First-principles data

When Ti₄SbN₂S (space group P6̄m2) is calculated with r²SCAN, the formation energy is -1.47 eV/atom. When pyrochlore In₂Ir₂O₇ is calculated with PET-OMat-S (machine-learned potential), the incompressibility is 176 GPa. When substitutional W on the Te site (WTe) in double perovskite Ba₂MgTeO₆ (1 in every 4 substituted) is calculated with HSE06, the computed maximum bandgap in the neighbourhood of the Fermi energy is 4.375 eV and the computed highest occupied to lowest unoccupied eigenvalue gap is 4.375 eV. We ran HSE06 on a (001) film of CoCr2Te4 (about 12 Å thick (on the ordered crystal's own axes), with S for the outermost Te) and found that its computed band gap Eg is 0.00 eV. When substitutional Pt on the Ru site (PtRu) (16-fold site) in Cr₉Ru₄ (space group R3̄m) (1 in every 16 substituted) is calculated with PBEsol, the density of states within about 0.4 eV of the Fermi energy is 1.067 states/eV per atom. When SrCa₂Au₃ (space group P4/mmm) is calculated with WC, the mean atomic volume is 23.9 Å3/atom. When the (101̄0) face of LaVN₂ (space group P3₁21) (16.0 Å slab) is calculated with PBEsol, the mean nearest-neighbor separation is 1.995 Å, the vertical distance between the film's topmost and bottommost nuclei is 15.33 Å and the shortest interatomic distance d_min is 1.719 Å. We ran r²SCAN on the (100) surface of CaNi3Sb2 (space group C2/m) (21.3 Å film) and found that its WF is 4.03 eV. When substitutional Zn on the Ni site (Zn_{Ni}) (site 2 of 5) in VNi₁₂Ga₃ (space group P4/mmm) (8.33% Zn doping) is calculated with rVV10, the density of states within about 0.4 eV of the Fermi energy is 0.626 states/eV per atom, the total spin moment per cell is 0.000 μB and the maximum local spin moment is 0.000 μB. When substitutional Ge on the Bi site (GeBi) (6-fold site) in Li₄Ba₃Bi₄ (space group C2/m) (1 in every 12 substituted) is calculated with r²SCAN, the substitution energy is 1.92 eV. When P substituting for Li in LiLa2FeO6 (space group R-3) (1 in 4) is calculated with vdW-DF (remark: not the ground state), the total spin moment per cell is 14 μB and the maximum local spin moment is 2.999 μB. We ran MACE-MPA-0 (machine-learned potential) on TiCoAl₄ (space group Amm2) and found that its formation energy is -0.34 eV/atom. We ran HSE12s on MgZr₃ (space group Pmmn) and found that its density of states within about 0.2 eV of the Fermi energy is 0.750 states/eV per atom. We ran HSE12 on HfTi₂VSi₈ (space group P1) and found that its density of states within about 0.4 eV of the Fermi energy is 0.230 states/eV per atom. When the (010) surface of ScTi2N3 (space group Immm) (4.3 Å film) is calculated with r²SCAN, the computed band gap Eg is 0.00 eV. We ran PBEsol on Zn₃Se₂Te (space group I4̄m2) and found that its lowest zone-centre optic mode frequency (negative when imaginary) is 54.60 1/cm. When substitutional Al on the Si site (AlSi) in CuInSiSe₄ (space group I4̄) (1 in every 5 substituted) is calculated with PBEsol, the substitution energy is -0.32 eV. We ran r²SCAN on SrZrSe₃ (strontium zirconium selenide) (space group Pnma) and found that its length of lattice vector a is 9.041 Å, its unit cell dimension b is 3.987 Å and its c-axis lattice parameter is 14.56 Å. When substitutional Cl on the S site (ClS) (site 3 of 5) in Hf₃S₅Te (space group P3m1) (1 in every 20 substituted) is calculated with PET-MAD-S 1.6 (machine-learned potential) (remark: doubtful: it includes the strain energy of another functional's geometry), the substitution energy is -0.13 eV. We ran PBEsol on body-centered cubic gold and found that its density of states within about 0.4 eV of the Fermi energy is 0.279 states/eV per atom. When the (112̄0) face of TiCrC (space group R3m) (7.4 Å slab) is calculated with PBEsol, the WF is 3.40 eV. We ran HSE06 on Cs₂ZnSnTe₂Se₂ (space group C2) and found that its shear modulus (VRH average) is 8.32 GPa, its isotropic Young's modulus in the Voigt–Reuss–Hill (VRH) scheme is 21.33 GPa, its alloy formation enthalpy from the I4̄2m parent compounds Cs₂ZnSnTe₄ and Cs₂ZnSnSe₄ is 12.82 meV per atom, its VRH Poisson's ratio is 0.282, its longitudinal sound velocity vl (polycrystalline) is 2.369 km s⁻¹ and its polycrystalline shear wave velocity is 1.306 km s⁻¹. When the (111) surface of vacancy-ordered double perovskite Cs2SnBr6 (space group Fm-3m) (12.5 Å film) is calculated with r2SCAN+D3(BJ), the E_vac − E_CBM is 4.52 eV. When BaPt₂Zn₄ (space group P4₂/mnm) is calculated with r2SCAN-L (remark: doubtful: it includes the strain energy of another functional's geometry), the formation energy is -0.57 eV/atom.